Calculated properties

## β-PdZn [P4/mmm, tetragonal]
r2SCAN meta-GGA results
formation energy: -0.59 eV per atom